Ba3In2OsO9 (barium indium osmium oxide) (space group Immm), 189Os Mössbauer spectrum / r2SCAN / quadrupole coupling (Os) -8.98 mm/s / field gradient Vzz (Os) -12.6 ×10²¹ V/m² / field gradient's asymmetry (Os) 0.38